Calculated properties

* CaZr3C2N2 (R-3m, No. 166), (01-18) surface plane: RPBE ΔE_N (RPBE) -0.45 eV
* Mg8Ni7Ru2Rh7In8 (P-4m2, No. 115), (100) surface plane: RPBE ΔE_N (RPBE) 0.00 eV, ΔE_O (RPBE) -0.33 eV, RPBE adsorption energy difference E_ads(N) − E_ads(O) 0.34 eV
* ZrCo2GaAl4 (I4/mmm, No. 139), (001) surface plane, slab: large: RPBE ΔE_N (RPBE) -1.24 eV
* Th2Co2In (Immm, No. 71), (001) surface plane: RPBE ΔE_N (RPBE) -1.95 eV
* Al2BiSb (R3m, No. 160), (11-20) surface plane: RPBE ΔE_N (RPBE) 0.69 eV
* LaOs2Si (Cmcm), (010) surface: RPBE ΔE_N (RPBE) -1.29 eV
* UCo2Ge2 (I4/mmm), (103) surface: RPBE ΔE_N (RPBE) -0.71 eV
* LuRuAl (Cmcm, No. 63), (110) surface plane: RPBE ΔE_N (RPBE) -1.44 eV
* HfMoCo2Si2 (Pmc21), (102) surface: RPBE ΔE_N (RPBE) -0.93 eV
* Zr2CO (Fd-3m, No. 227), (100) surface plane: RPBE ΔE_N (RPBE) -0.45 eV
* LaRuAl (Pnma), (101) surface: RPBE ΔE_N (RPBE) -0.73 eV
* LaNiCu (Pnma, No. 62), (101) surface plane: RPBE ΔE_N (RPBE) -0.66 eV
* antiperovskite Sr3PbO (Pm-3m), (110) surface, slab: large: RPBE ΔE_N (RPBE) 0.38 eV
* Y7In3O2 (Cmmm, No. 65), (010) surface plane: RPBE ΔE_N (RPBE) -1.04 eV
* LuRhAl (Pnma): RPBE (remark: −0.86 eV on another face) ΔE_N (RPBE) -1.16 eV
* LiSm2Ni2 (P4/mbm), (110) surface: RPBE (remark: relaxed again to a volume 9% larger than its try's) ΔE_N (RPBE) -0.98 eV
* Hf3TiC2N2 (R-3m, No. 166), (01-18) surface plane, slab: large: RPBE ΔE_N (RPBE) -0.18 eV
* ThRu2Si2 (Fddd, No. 70), slab: large: RPBE (remark: −1.38 eV on another face) ΔE_N (RPBE) -1.05 eV
* Y2Sc2SnSiO (C2/m, No. 12), (100) surface plane: RPBE ΔE_N (RPBE) -1.08 eV
* ScS (P63/mmc), (10-10) surface: RPBE ΔE_N (RPBE) -0.90 eV
* Zr2Ni3Ga (P6_3/mmc, No. 194): RPBE (remark: −1.82 eV on another face) ΔE_N (RPBE) -1.12 eV
* Mg3Co2Ga7 (C2/c, No. 15), (010) surface plane: RPBE ΔE_N (RPBE) 0.03 eV
* β-Mn-type Mo3Al2C, (110) surface plane: RPBE ΔE_N (RPBE) -0.95 eV
* YCo3B2 (P6/mmm, No. 191), (10-11) surface plane: RPBE ΔE_N (RPBE) -1.14 eV
* La4Ir11 (P-3m1, No. 164), (0001) surface plane, slab: large: RPBE ΔE_N (RPBE) -0.71 eV, ΔE_O (RPBE) -1.17 eV, RPBE adsorption energy difference E_ads(N) − E_ads(O) 0.46 eV
* Sr7CuBi2 (Cmc2_1, No. 36), (110) surface plane: RPBE (remark: relaxed again to a volume 8% larger than its try's) ΔE_N (RPBE) -1.04 eV
* Fe3Al2Si3 (P-1, No. 2), (010) surface plane: RPBE ΔE_N (RPBE) -0.58 eV
* RuRh2 (P-3m1, No. 164), (0001) surface plane: RPBE ΔE_N (RPBE) -0.09 eV, ΔE_O (RPBE) 0.60 eV, RPBE adsorption energy difference E_ads(N) − E_ads(O) -0.69 eV
* Nd2Rh2Al (Immm, No. 71), (001) surface plane: RPBE ΔE_N (RPBE) -0.38 eV
* TiAl12 (Im-3), (310) surface: RPBE ΔE_N (RPBE) -1.22 eV
* NiRuP (F-43m, No. 216), (111) surface plane: RPBE ΔE_N (RPBE) 0.71 eV, ΔE_O (RPBE) 0.89 eV, RPBE adsorption energy difference E_ads(N) − E_ads(O) -0.18 eV
* Na2Ba9Sn3O4 (Cmmm, No. 65), (021) surface plane: RPBE ΔE_N (RPBE) -0.02 eV